[HSEsol] ordered Ge0.5Si0.5O2 [Cmmm, no. 65]: theoretical minimum direct band gap = 5.315 eV
[HSE06] Rb2AgNbS4 [Fddd], (010) surface, 6.8 Å film: theoretical minimum direct band gap = 3.160 eV
[HSE06] AgZn2AlSe4 [I-42m, no. 121], (100) surface plane, 11.5 Å film: theoretical minimum direct band gap = 2.098 eV
[GAM] rubidium difluoroiodate [Pca2_1, no. 29]: theoretical minimum direct band gap = 4.574 eV
[HISS] YHOS [P2_1/m, no. 11], (010) surface plane, 3.9 Å film: theoretical minimum direct band gap = 4.772 eV
[sX-LDA] BaSbO2Cl [Cmcm, no. 63], (100) surface plane, 11.6 Å film: theoretical minimum direct band gap = 2.447 eV
[HSE06] PbZnSe2 [P6_3mc, no. 186]: theoretical minimum direct band gap = 1.860 eV
[r²SCAN+D3(BJ)-ATM] ZrS2I2 [C2/m, no. 12], two-dimensional structure, 4 layers: theoretical minimum direct band gap = 1.638 eV
[HSE12s] Ca2PF [Pmmn], (010) surface, 8.5 Å film: theoretical minimum direct band gap = 0.660 eV
[HLE16] MgZnTe2 [Pnma], (001) surface, 11.5 Å film: theoretical minimum direct band gap = 2.627 eV
[HISS] Cs2GeCl5Br [I4mm]: theoretical minimum direct band gap = 3.775 eV, directionally averaged hole effective mass (harmonic mean) = 1.719 mₑ
[r²SCAN+rVV10] MgNb2S4 [Pnnm, no. 58], (001) surface plane, 5.0 Å film (remark: doubtful: the gap is so narrow that the bands may be crossed or inverted): theoretical minimum direct band gap = 0.020 eV